Calculated properties

At the rev-vdW-DF2 level, Rh(acac)(cod) adsorbed on Rh(111) precovered with 10.2 Si per nm² (1.57 nm² cell, acac: acetylacetonate, cod: 1,5-cyclooctadiene) (remark: this method missed its lab check on clean surfaces; a bond is so stretched that an adsorbate may be little more than its pieces; an adsorbed state may be short-lived; it binds differently on the clean surface) shows a shift in adsorption energy vs. the clean surface (positive if weaker) of -0.99 eV.

At the r2SCAN on r2SCAN+rVV10 geometries level, the reaction Si-N + H2O → Si-OH + H-N of one molecule with one Si-N bond in hydrogenated amorphous silicon nitride (a-SiN:H, 20 at.% H, Si₄₄N₆₂H₂₆ supercell) (for one 1.74 Å bond chosen for a low-energy transition state, attacked Si bonded to 4 N, leaving N bonded to 1 H and 2 Si at 115° and 124° to that bond) (remark: the same calculation in r2SCAN+rVV10 missed its lab check on reaction energies; the glass is a bond-switching model; the attacked bond doesn't fully break) shows a reaction energy relative to the gas-phase molecule and the pristine glass (negative = exothermic) of -0.68 eV.

According to LAK + Landauer transport, the Σ3 (441)/(225)[1-10] asymmetric tilt grain boundary in fcc Ir (remark: the same calculation in r2SCAN missed its lab check) has a RA product of 0.289 fΩ m², an electron reflection coefficient R (mean), (441) side incidence of 36.0 %, an electron reflection coefficient R (mean), (225) side incidence of 36.9 % and a Landauer conductance per unit area of 1.259 ×10¹⁵ S/m².

According to CCSD(T)//ωB97X-D3(BJ), the electron-induced loss of a singly charged chlorine cation from gas-phase GeClBr₂ leaving neutral GeBr₂ and 2 free electrons (remark: not checked against measurements) has a thermochemical onset at 0 K of 14.88 eV.